First-principles data

Si-O bond breaking by HF (aqueous, SiO_xN_y cluster model Si(NH2)3-OSiH3), 3 additional explicit water molecules, 1 M etchant, associative mechanism by ωB97M-V/SMD//B3LYP-D4 (remark: this method missed its lab check) → electronic energy of INT3 (adduct) relative to the separated reactants -145.7 kJ/mol, electronic energy change from the isolated reactants to the fourth TS (cleavage of the silicon–oxygen bond) -69.6 kJ/mol, electronic energy change from the isolated reactants to the product complex -147.5 kJ/mol
Nb(110) with a terrace Br coverage of 0.8 nm⁻², etch step *NbBr4 + *Br → NbBr5(g) (the Nb is an adatom, and takes Br from the terrace), surface unit cell of 1.23 nm² by r2SCAN+rVV10 (remark: not checked against measurements) → overall reaction energy to the desorbed products 8.61 eV